Within r2SCAN, Hf3CuGa3 in C2/m is found to have a shortest Cu–Ga bond length of 2.36 angstrom, a smallest gallium–gallium separation d$_{min}$ of 2.48 angstrom and a shortest Hf–Ga bond length of 2.74 angstrom.
Pd$_{2}$PtAu$_{3}$ in P-1 was studied in r2SCAN, where its shortest Pd–Pt bond length equals 2.75 angstrom, its shortest Pd–Au bond length equals 2.81 angstrom and its smallest gold–gold separation d$_{min}$ equals 2.82 angstrom.
Within r2SCAN, Sc3Ru2Ge in P4/mmm is found to have a shortest Sc–Ru bond length of 2.74 angstrom and a shortest Sc–Ge bond length of 2.86 angstrom.
Within r²SCAN+rVV10, KNa$_{2}$PS$_{4}$ in I-42m is found to have a shortest P–S bond length of 2.05 angstrom, a shortest Na–S bond length of 2.73 angstrom and a shortest K–S bond length of 3.31 angstrom.